Calculated properties

trigonal AlGa5N6 (space group P3m1), -1.5% biaxial strain in the (0001) plane, other dimensions held
functional: DFT (PBEsol)
theoretical direct band gap: 2.244 eV

orthorhombic Al2GaP3 (space group Cmc21), Cmc21 order with 44% unlike pairs
functional: DFT (PBE)
theoretical direct band gap: 1.862 eV